Calculated properties

GaN(10-10), with one F on each top Ga and one H on each top N, surface Ga atom (bonded to 3 N, and to O of the adsorbate; 1.6 Å below the adsorbate-free surface's top heavy atom) beside reacted MoO2Cl2 (turned into Cl2FMoO2 (with F from the slab, on F and Ga)), coverage 1.01 × 10¹⁴ cm⁻²
functional: r2SCAN+rVV10
remark: other products may be lower
min. Ga-N bond distance: 1.93 Å
maximum Ga–N bond length: 1.94 Å
Ga–O(ads) bond length: 1.83 Å